DFT results

r2SCAN meta-GGA run on GaSb (F-43m), in shear on (001) along [100], other stresses relaxed finished: Ga-Sb bond length (most elongated bond of this type) under a shear strain of 17.5% = 2.745 Å, Ga-Sb bond length (most elongated bond of this type) under a shear strain of 21% = 2.758 Å, Ga-Sb bond length (most elongated bond of this type) under a shear strain of 24.5% = 2.769 Å, Ga-Sb bond length (most elongated bond of this type) under a shear strain of 28% = 2.773 Å, Ga-Sb bond length (most elongated bond of this type) under a shear strain of 31.5% = 2.762 Å